| formula | symmetry | case | theory | remark | result |
|---|---|---|---|---|---|
| N-adsorbed Cu(111) (θ = 6.1 N/nm², initially adsorbate-free surface) | - | A = 0.66 nm² per surface cell | RPBE//r2SCAN+rVV10 | a rebuilt layer, which a real surface needn't reach; r2SCAN+rVV10 missed its lab check on level shifts | work function 4.60 eV; change in work function from the unmodified surface -0.06 eV |
| Y3Rh2Si3 | Cmcm | crystal structure from r²SCAN, cell edges a, b, c in order of increasing length | HSE06 + Boltzmann transport with a constant relaxation time | the same calculation in r2SCAN missed its lab check on Hall coefficients for a constant mean free path; the mean Hall coefficient's sign depends on the scattering that is assumed | ordinary weak-field Hall coefficient at 295 K (negative if electron-like) (field along a) -1.81 ×10⁻¹⁰ m³/C; ordinary weak-field Hall coefficient at 295 K (negative if electron-like) (field along b) 0.269 ×10⁻¹⁰ m³/C; ordinary weak-field Hall coefficient at 295 K (negative if electron-like) (field along c) 2.40 ×10⁻¹⁰ m³/C; ordinary weak-field Hall coefficient at 295 K (negative if electron-like) (averaged over directions) 0.288 ×10⁻¹⁰ m³/C |
| amorphous indium gallium zinc oxide with an atomic ratio of In:Ga:Zn = 2:1:1 | - | Zn atom (bonded to 5 O; 2.78 Å from the defect) at an O vacancy holding two H (charge +2; as one H on metal and a hydroxyl; the missing O was bonded to 4 In; nearest metals In at 2.0 Å, In at 2.3 Å, In at 2.4 Å, In at 2.7 Å and In at 3.6 Å) | HSE06 on r2SCAN geometries | such values missed their lab check; a learned potential made the glass | quadrupole coupling C_Q of ⁶⁷Zn 14.0 MHz |
| antipolar o-ZrO2 (Pbca) with 6.25% Li cation substitution compensated by 4.69% vacancies on the O sublattice | - | zero external stress, random alloy modelled by one Zr30Li2O61 SQS | r2SCAN+rVV10 | not checked against measurements | energy relative to the monoclinic phase 27.1 meV per formula unit |